Within DFT (r2SCAN), B₂PAs in I-42d (-4.5% uniaxial strain along [110]) is found to have a lattice constant a of 4.557 Å, a lattice constant c of 9.394 Å, a calculated density of 4.346 g/cc, a mean nearest-neighbour distance of 1.953 Å, a minimum first-shell distance around B of 1.929 Å and a longest B–neighbour distance in the first coordination sphere of 2.063 Å.
Rb₂ZrClI₃Br₂ in Cm (+1% uniaxial strain along [001]) was studied in DFT (r2SCAN), where its lattice constant a equals 10.66 Å, its b-axis length equals 11.66 Å, its lattice constant c equals 7.773 Å, its calculated density equals 3.927 g/cc, its mean nearest-neighbour distance equals 2.864 Å and its minimum first-shell distance around Zr equals 2.454 Å.
beta-Bi₂Ti₄O₁₁ (-2% biaxial strain in the (001) plane) was studied in hybrid DFT (HSE06), where its lattice constant a equals 14.42 Å, its b-axis length equals 3.685 Å, its lattice constant c equals 10.16 Å, its calculated density equals 6.459 g/cc, its mean nearest-neighbour distance equals 1.925 Å and its minimum first-shell distance around Bi equals 2.127 Å. When unstrained Bi2Ti4O11 (C2/c) is measured, the density is 6.1 g/cm³ (single crystal, pycnometric).
Within DFT (r2SCAN), InB3Sb2As2 in Amm2 (-3% biaxial strain in the (001) plane) is found to have a lattice constant a of 3.543 Å, a b-axis length of 7.528 Å, a lattice constant c of 11.23 Å, a calculated density of 5.994 g/cc, a mean nearest-neighbour distance of 2.214 Å and a minimum first-shell distance around In of 2.472 Å.
Within DFT (r2SCAN), Pt in Fm-3m is found to have a lattice constant a of 3.944 Å, a calculated density of 21.13 g/cc, a mean nearest-neighbour distance of 2.789 Å and an average distance from Pt to its 12 nearest neighbors of 2.789 Å. Measurements on it find a = 3.924 Å (cubic) and a density of 21.4 g/cm³ (at STP).
Within DFT (r2SCAN), Sc4Al3GaO12 in P-1 is found to have a lattice constant a of 4.949 Å, a b-axis length of 5.254 Å, a lattice constant c of 7.280 Å, a calculated density of 4.584 g/cc and a mean nearest-neighbour distance of 1.929 Å.
Within DFT (r2SCAN), the hafnium indium nitride HfIn₃N₄ in Pm-3m is found to have a lattice constant a of 4.674 Å, a calculated density of 9.415 g/cc, a mean nearest-neighbour distance of 2.337 Å, a minimum first-shell distance around In of 2.337 Å and a longest In–neighbour distance in the first coordination sphere of 2.337 Å.
Within HSE06+D3, LaFBr₂ in P6₃/mmc is found to have a lattice constant a of 4.206 Å, a lattice constant c of 14.32 Å, a calculated density of 4.808 g/cc, a mean nearest-neighbour distance of 2.773 Å, a minimum first-shell distance around F of 2.428 Å and a longest F–neighbour distance in the first coordination sphere of 2.428 Å.
Within DFT (r2SCAN), Ba₅SSe₄ in Immm (+0.8% uniaxial strain along [010]) is found to have a lattice constant a of 4.661 Å, a b-axis length of 6.660 Å, a lattice constant c of 23.32 Å, a calculated density of 4.746 g/cc, a mean nearest-neighbour distance of 3.283 Å and a minimum first-shell distance around S of 3.238 Å.
AgCu₂AsTe₄ in I-42m (-1.6% biaxial strain in the (001) plane) was studied in DFT (r2SCAN), where its lattice constant a equals 6.063 Å, its lattice constant c equals 12.06 Å, its calculated density equals 6.143 g/cc, its mean nearest-neighbour distance equals 2.582 Å, its minimum first-shell distance around Te equals 2.540 Å and its longest Te–neighbour distance in the first coordination sphere equals 2.752 Å.
Within hybrid DFT (HSE06), chalcopyrite CdGeP2 in I-42d (-2% biaxial strain in the (110) plane) is found to have a lattice constant a of 5.748 Å, a lattice constant c of 10.62 Å, a calculated density of 4.678 g/cc, a mean nearest-neighbour distance of 2.366 Å, a minimum first-shell distance around Ge of 2.311 Å and a longest Ge–neighbour distance in the first coordination sphere of 2.325 Å. In experiments on unstrained CdGeP2 (chalcopyrite, I-42d), a = 5.741, c = 10.775 Å (298 K) and the density is 4.48 g/cm³.
Within DFT (r2SCAN), In6AlP5As2 in R3m is found to have a lattice constant a of 4.174 Å, a lattice constant c of 71.56 Å, a calculated density of 4.709 g/cc and a mean nearest-neighbour distance of 2.528 Å.
Cd3HgZn2Te6 in P3m1 was studied in hybrid DFT (HSE06), where its lattice constant a equals 4.539 Å, its lattice constant c equals 22.33 Å, its calculated density equals 5.977 g/cc, its mean nearest-neighbour distance equals 2.751 Å, its minimum first-shell distance around Zn equals 2.663 Å and its longest Zn–neighbour distance in the first coordination sphere equals 2.738 Å.
Within DFT (r2SCAN), Cs3H2F in Immm is found to have a lattice constant a of 4.389 Å, a b-axis length of 6.225 Å, a lattice constant c of 13.26 Å, a calculated density of 3.848 g/cc and a mean nearest-neighbour distance of 3.070 Å.
Ga₃AlPSb₃ in Pmm2 was studied in DFT (r2SCAN), where its lattice constant a equals 4.220 Å, its b-axis length equals 4.228 Å, its lattice constant c equals 11.93 Å, its calculated density equals 4.936 g/cc and its mean nearest-neighbour distance equals 2.563 Å.
In₄AlP₄Sb in Imm2 was studied in DFT (r2SCAN), where its lattice constant a equals 4.202 Å, its b-axis length equals 4.203 Å, its lattice constant c equals 29.72 Å, its calculated density equals 4.631 g/cc and its mean nearest-neighbour distance equals 2.544 Å.